Crystal  Symmetry  System  Method  Result
orthorhombic zirconium arsenide (ZrAs2)  #62  -  WC  mean density of states in a window of roughly ±0.4 eV centred on E_F 0.193 states/eV per atom
L21 InMnNi2  -  neutral indium vacancy, 32-atom simulation cell  GGA-PBE  mean density of states in a window of roughly ±0.4 eV centred on E_F 0.703 states/eV per atom; spin polarization ratio near the Fermi energy -28.50 %; net μ_spin per cell 33.72 μB; largest single-site spin moment (m_max) 3.649 μB